{"formula": "diamond cubic Si", "case": "bismuth-carbon pair (BiSi–CSi), charge -1, atom: Bi with 3 Si at 2.65 to 2.66 Å and 1 C at 2.81 Å, part of the defect", "xc": "PBEsol ΔSCF on r2SCAN geometries", "remark": "such values missed their lab check, which had only other elements; one k-point can split like atoms by about 0.3 eV; the frozen core may make Bi's shifts too large", "ΔEB(Bi 4f) relative to Bi_Si (q = +1) [eV]": -1.17}
{"formula": "alpha-Al2O3", "sg": "R-3c, #167", "case": "bismuth substitutional on aluminum, charge -2, atom: Bi with 6 O at 2.15 to 2.77 Å, part of the defect", "xc": "HSE06 ΔSCF on r2SCAN geometries", "remark": "such values missed their lab check, which had only other elements; the frozen core may make Bi's shifts too large", "ΔEB(Bi 4f) relative to Bi_Al (q = +2) [eV]": -5.66}
{"formula": "monoclinic HfO2", "case": "bismuth substituting for hafnium (BiHf), charge -1, atom: Bi with 7 O at 2.17 to 2.49 Å, part of the defect", "xc": "r2SCAN ΔSCF", "remark": "such values missed their lab check, which had only other elements; the frozen core may make Bi's shifts too large; less sure, as charge may have moved towards the hole", "ΔEB(Bi 4f) relative to Bi_Hf (q = +1) [eV]": -1.50, "final-state relaxation contribution to the Bi 4f BE shift (reference: Bi on the Hf sublattice at charge +1) [eV]": 0.30}